DFT results

Formula  Space group  Case  Method  Result  measured
zinc oxide (ZnO)  -  +2.4% biaxial (101̄0) strain at constant perpendicular cell length  DD-r²SCANH  computed band gap 3.11 eV  unstrained ZnO (wurtzite, P63mc): band gap 3.37 eV (bulk)
rock-salt aluminum nitride  -  [110]–[001] shear strain: +2.4%  AM05  energy relative to the unstrained cell 4.685 meV/atom; shear stress 7.555 GPa  -
RbLaIn₂I₆  R3, rhombohedral  -  PET-MAD-S 1.6 (machine-learned potential)  lowest optical phonon at the zone centre (negative if imaginary) 21.31 cm⁻¹  -
Cs₂KInBrCl₃  Pm, monoclinic  -  r²SCAN  volume 38.3 Å³ per atom  -